Nitrogen substituting for oxygen complexed with chlorine substituting for oxygen (N(O)–Cl(O)) in corundum (aluminium oxide) (charge +1, spin 1/2, about C1 symmetry, nucleus: Al with 5 O at 1.85 to 2.00 Å and 1 N at 1.91 Å, 1.91 Å from the atom with the most spin) was studied in HSE06 (remark: the isotropic part lacks core polarization), where its ²⁷Al isotropic hyperfine coupling constant equals -22.0 MHz and its axial part b of the aluminum-27 hyperfine interaction (A∥ = A_iso + 2b) equals 1.81 MHz.

Within LAK on r²SCAN geometries, an O atom (bonded to 1 In and 2 Ga; 3.54 Å from the defect) at interstitial H (charge +1; as a hydroxyl; nearest metals Ga at 2.4 Å, In at 2.6 Å, Ga at 2.7 Å, Ga at 3.1 Å and Ga at 3.2 Å) in amorphous oxide with a metal composition of In:Ga:Zn = 3:2:1 (remark: such values missed their lab check; a learned potential made the glass; includes a lasting rearrangement of the glass) is found to have a ¹⁷O quadrupole coupling C_Q (eQV_zz/h) of 5.21 MHz.

A surface Ti atom (bonded to 9 Ti, and to 2 N of the adsorbate; 0.2 Å above the adsorbate-free surface's top heavy atom) beside the adsorbed product of the step N2H4 → NHNH2* + H* (N2H4 dissociates at a bond to H) on clean Ti(0001) (adsorbed at an areal density of 0.84/nm²) was studied in r²SCAN ΔSCF on r²SCAN+rVV10 geometries (remark: its lab check passed, but had no case like this; the product may have lower forms), where its Ti 2p3/2 binding energy (referenced to the Fermi level, calibrated to one measured line) equals 453.84 eV, its ΔBE(Ti 2p3/2) vs. the substrate peak equals 0.12 eV, its Ti 2p3/2 initial-state shift vs. the substrate line equals 0.30 eV and its final-state relaxation term in BE(Ti 2p3/2) − BE(substrate Ti 2p3/2) equals -0.18 eV.

Within ωB97X-D3(BJ), gaseous CrCpF⁻ (sextet, anion of: (cyclopentadienyl)fluorochromium) is found to have a ZPE of 2.271 eV.

a single Cl adatom on the bare W termination of WC(0001) was studied in r²SCAN+rVV10, where its nearest-neighbor W distance at the lowest-energy site equals 2.49 Å, its vertical adatom height in the most favourable adsorption site, referenced to the clean surface's outermost atom equals 1.80 Å, its Bader charge at the most stable site equals -0.63 e and its adatom local spin magnetic moment, magnitude, by Hirshfeld analysis at the energetically most favorable site equals 0.00 μ_B.

A recoil event initiated on the nitrogen sublattice of disilicon dinitride oxide (sinoite structure, c < b < a, PKA bonded to 3 Si, 200-atom supercell, 0 K, recoil along [-0.36 -1 0.1], 69° from the direction to a bonded neighbor, impact parameter 0.2 Å with the O atom 4.1 Å ahead) was studied in r²SCAN molecular dynamics, where its highest kinetic energy reached by any atom except the primary knock-on atom after a recoil of 11.9 eV equals 1.1 eV, its highest kinetic energy reached by any atom except the primary knock-on atom after a recoil of 14.3 eV equals 1.3 eV, its highest kinetic energy reached by any atom except the primary knock-on atom after a recoil of 15.7 eV equals 1.3 eV and its highest kinetic energy reached by any atom except the primary knock-on atom after a recoil of 17.2 eV equals 0.4 eV.

Phosphorus substituting for silicon complexed with boron substituting for silicon (P(Si)–B(Si)) in quartz (silicon dioxide) in P3221, trigonal (M_tot = 1 μ_B at q = +1, M_tot = 0 μ_B at q = 0, metastable state at q = 0) was studied in HISS (remark: such values missed their lab check), where its Franck–Condon relaxation energy in charge state +1 after a vertical transition from charge state 0 equals 1.34 eV, its dimensionless Huang–Rhys coupling constant S for the defect relaxing in charge state +1 from its charge 0 geometry equals 25, its effective mode energy in charge state +1, one-dimensional +1/0 configuration coordinate equals 46 meV, its Franck–Condon relaxation energy in charge state 0 after a vertical transition from charge state +1 equals 1.98 eV, its dimensionless Huang–Rhys coupling constant S for the defect relaxing in charge state 0 from its charge +1 geometry equals 31 and its effective mode energy in charge state 0, one-dimensional +1/0 configuration coordinate equals 59 meV.

Within PBEsol, randomly placed Nb atoms on Al sites in NiAl in Pm-3m (11.8 per 100 lattice sites, or 24% of the Al sites, begun with parallel moments) is found to have a shortest Nb–Nb distance of 2.60 Å, a minimum Nb–Al nearest-neighbor distance of 2.78 Å, a minimum Nb–Ni nearest-neighbor distance of 2.40 Å, a shortest Al–Al distance of 2.69 Å, a minimum Al–Ni nearest-neighbor distance of 2.27 Å and a shortest Ni–Ni distance of 2.43 Å.

Li-Si co-doped h-BN-like AlN (8.33% Li, 16.7% Si of cation sites), constrained to be planar (fully relaxed Al36Si8Li4N48 supercell, one special quasi-random structure) was studied in PBEsol (remark: not checked against measurements), where its ΔE relative to wurtzite equals 216.8 meV per formula unit.

Within RPBE//rev-vdW-DF2, the elementary step SiBr2* → SiBr* + Br* on the Si-terminated (210) surface of HfSi (cell with b < c < a) is found to have a barrier height from the adsorbed reactant to the transition state of 0.11 eV and a TS energy vs. gas-phase reactant of -1.75 eV.

An O atom (bonded to 1 Ga at 1.89 Å and 3 Zn at 1.91 to 2.08 Å; 2.9 Å from the defect's centre; 3.8 Å into the amorphous InGaZn4O7 from the interface) at an O vacancy (charge 0; 1.0 Å into the amorphous InGaZn4O7 from the interface) in a stack of Al2O3 on InGaZn4O7 (both amorphous) was studied in r²SCAN ΔSCF on HSE06 geometries (remark: atoms' shifts narrowly missed their lab check; one small model of the interface; includes a wider rearrangement of the stack; atoms move off their sites), where its O 1s chemical shift from the average binding energy in the bulk-like region of the amorphous InGaZn4O7 in the absence of the defect equals 0.44 eV.

Within ωB97M-V//ωB97X-D3(BJ), the gas-phase dissociation PMe2(SiMe3)⁺ → PMe(SiMe3)⁺ (rearranged) + CH3 (remark: not checked against measurements) is found to have an E_diss at 0 K of 2.67 eV.

Mercury substituting for gallium (Hg(Ga)) in beta-gallia (charge 0, spin 1/2, on the Ga site with 6 O at a mean 2.00 Å, about C1 symmetry, nucleus: O with 2 Ga at 1.82 Å and 1 Hg at 2.10 Å, 2.1 Å from the atom with the most spin) was studied in HSE06, where its p-projected spin magnetization within the atom's PAW sphere equals 0.115 electrons.

Within transition-state theory on RPBE with PBEsol's prefactor, an individual Sn adatom at the Ru(0001) B-step with triangular microfacets (remark: the same calculation in r2SCAN+rVV10 missed its lab check on barriers; only a scale, as the barrier is under 3 kT) is found to have an intralayer hop rate per path on the terrace, 250 °C of 1.4e+11 s⁻¹ and an intralayer hop rate per path on the terrace, 400 °C of 2.3e+11 s⁻¹.

Vanadium diffusion via vacancies in Al3Ni2 in P-3m1, trigonal (on the Al sublattice, in a pair with one Al vacancy) was studied in optB86b-vdW on r²SCAN geometries (remark: not checked against measurements), where its vacancy–solute binding energy, positive for attraction equals 0.14 eV.

Within DD-RSH-CAM, ruthenium substituting for silicon (Ru(Si)) in hafnium orthosilicate in I41/amd, tetragonal (remark: less sure for a partly filled d or f shell) is found to have a transition level ε(+/2+) measured from the VBM of 2.11 eV, a transition level ε(+/2+) measured down from the CBM of 6.79 eV, a transition level ε(2-/-) measured from the VBM of 6.28 eV, a transition level ε(2-/-) measured down from the CBM of 2.61 eV, a transition level ε(3-/2-) measured from the VBM of 7.21 eV and a transition level ε(3-/2-) measured down from the CBM of 1.69 eV.

The ligand transfer F* + Sn(acac)2 → acac* + SnF(acac), which hands acac to a top Hf atom (originally bonded to 5 F and 3 O) on fluorinated monoclinic HfO2(-111), with 18.3 F per nm² (1.31 nm² cell) was studied in r²SCAN+rVV10 (remark: not checked against measurements; the starting site has a lower form; the surface is metastable, as it has a lower form), where its ΔE of the deepest bound state found vs. the separated reactants equals -2.71 eV and its energy change from the most tightly bound state found to the separated products equals 1.98 eV.

the gas-phase reaction BBr3 + CH3CH2OH → BBr2OCH2CH3 + HBr was studied in CCSD(T)//ωB97X-D3(BJ), where its enthalpy of reaction at 298 K equals -82.0 kJ/mol.

O_i close to the Si(001)–Si4O5N2 boundary (5.4 Å into the Si from interface 1, bonded to 2 Si at charge 0, Fermi level at the VBM of Si, against O2 molecules) was studied in r2SCAN (remark: one site in one model; not checked against measurements), where its formation energy (q = 0) equals -3.08 eV.

Within r²SCAN+rVV10, WCl5 on the bare (110) surface of rutile SnO2 (molecular adsorption, coverage 0.78 nm⁻²) (remark: the gap nearly closes, so it's sensitive to the cell and method; at best metastable, as a reacted form is lower in r2SCAN+rVV10) is found to have a min. d(Cl–Sn), adsorbate Cl to surface Sn of 2.56 Å, a min. d(W–O), adsorbate W to surface O of 1.88 Å and a largest W-Cl bond length change upon adsorption of 0.330 Å.

The reaction Ga(C2H5)3(g) → Ga(C2H5)2* + C2H5* (dissociative adsorption; Ga(C2H5)2 goes to the N atom and C2H5 to the In atom) at two top atoms that face each other across a trough (bare In and bare N) on bare InN(10-10) (1.61 nm² surface cell) was studied in r²SCAN+rVV10, where its Bader charge of the reacting In atom at the transition state equals 1.47 e, its Bader charge of the reacting N atom at the transition state equals -1.53 e, its Bader charge of the reacting Ga atom at the transition state equals 1.35 e and its Bader charge of the reacting C atom at the transition state equals -0.48 e.

A recoiling F atom in AlF3 (α-AlF3 structure, bonded to 2 Al, 176-atom cell at 0 K, kicked along [0.7 0.3 -1 0.95], 28° from pointing at a bonded neighbour, on a line that passes 0.8 Å from the F atom 5.0 Å ahead, one trajectory after a recoil of 42.8 eV) was studied in r²SCAN molecular dynamics, where its recoil atom kinetic energy after 2.7 fs equals 38.20 eV, its recoil atom kinetic energy after 4.35 fs equals 28.42 eV, its recoil atom kinetic energy after 6.13 fs equals 19.77 eV, its recoil atom kinetic energy after 9.05 fs equals 12.46 eV, its recoil atom kinetic energy after 13.76 fs equals 7.40 eV and its recoil atom kinetic energy after 20.8 fs equals 6.73 eV.

B on Si's site next to interstitial Mn in diamond cubic Si in Fd-3m (charge 0, Cs but nearly C3v symmetry) was studied in r2SCAN, where its average B–Si bond length (4 bonds of the defect B, 64-site supercell, single k-point) equals 2.137 Å and its net spin magnetic moment equals 4 μ_B.

a perovskite CaTiO3/CaHfO3 (111) superlattice (alternating slabs of 3 and 1 cation planes, no applied stress, P21/c, pseudocubic basis (a ≤ b ≤ c)) was studied in LDA (remark: the same calculation in r2SCAN+rVV10 missed its lab check), where its frequency of the a-polarised soft phonon equals 140 1/cm, its b-axis soft-mode frequency equals 132 1/cm, its soft-mode frequency ω_s in the c direction equals 132 1/cm, its relative contribution of the soft mode to the lattice dielectric constant along a equals 0.52, its proportion of the ionic dielectric response along b arising from the soft phonon equals 0.22 and its proportion of the ionic dielectric response along c arising from the soft phonon equals 0.22.